{"formula": "La2MgPtO6", "sg": "P21/c", "case": "O vacancy, site 4e at 0.34 0.21 0.04", "xc": "r2SCAN with HSE06 band edges", "remark": "further charges may be stable", "zero phonon line (electron capture at charge +1) [eV]": 2.75, "relaxation energy (electron capture at charge +1) [eV]": 0.93, "mean phonon energy (electron capture at charge +1) [meV]": 46, "lower bound on the Huang Rhys factor (electron capture at charge +1)": 20.2, "classical barrier to nonradiative capture (electron capture at charge +1) [eV]": 0.88, "emission peak if radiative (electron capture at charge +1) [eV]": 1.82}
{"formula": "Ba2ZnO2F2", "sg": "I4/mmm", "case": "(110) surface, ending in half a plane of O over Ba2ZnF2, from the bulk band edges", "xc": "r2SCAN", "electron affinity [eV]": 1.9}
{"formula": "GaAl3Sb4", "sg": "P-43m", "case": "Ga vacancy, in the growth that favours it most", "xc": "r2SCAN+rVV10 with HSE06 band edges", "remark": "further charges may be stable", "formation energy with Fermi level at valence band top (charge +3) [eV]": 2.82, "formation energy with Fermi level at valence band top (charge +2) [eV]": 3.00, "formation energy with Fermi level at valence band top (charge +1) [eV]": 2.85, "formation energy with Fermi level at valence band top (charge 0) [eV]": 2.83, "formation energy with Fermi level at valence band top (charge -1) [eV]": 3.01, "formation energy with Fermi level at valence band top (charge -2) [eV]": 3.58}
{"formula": "orthorhombic CsOH·2H₂O", "sg": "Pca2₁", "case": "vacant O site (Va_O), Wyckoff position 4a (0.2, 0.19, 0.69)", "xc": "r2SCAN with HSE06 band edges", "remark": "further charges may be stable", "transition level above valence band (+2/0) [eV]": 3.60, "transition level below conduction band (+2/0) [eV]": 2.83}